Simulation summary

r²SCAN ΔSCF predicts that an In atom (with a share of the trapped electrons; neighbours O at 2.06, 2.10, 2.24 and 2.60 Å; nearest metal In at 2.78 Å; 4.71 Å from the defect) at interstitial H (charge -1; as a hydroxyl; nearest metals Zn at 2.3 Å, Zn at 2.6 Å, In at 2.9 Å, In at 3.0 Å and In at 3.3 Å) in amorphous InGaZnO4 of low density (5.24 g/cm³) (remark: not checked against measurements; a learned potential made the glass; metals trap two of the electrons, and in HSE06 such forms are almost never as stable as charge +1; without the cell's charged background, about 0.2 eV higher per unit of positive charge) has an In 3d XPS binding energy shift vs. the mean over In atoms in the defect-free film of 0.34 eV.
transition-state theory on RPBE with r²SCAN+rVV10's prefactor predicts that a single Ru adatom on Pb-substituted Mo(110) (Pb in 1/4 of the top layer) (remark: not checked against measurements; the adatom is metastable, as it's lower once it enters or rearranges the surface; the added element's arrangement is assumed; the prefactor is assumed, and may be tenfold off) has a surface exchange rate per path for the adatom at 25 °C of 6300 s⁻¹, a surface exchange rate per path for the adatom at 100 °C of 290000 s⁻¹, a surface exchange rate per path for the adatom at 250 °C of 2.3e+07 s⁻¹ and a surface exchange rate per path for the adatom at 400 °C of 2.6e+08 s⁻¹.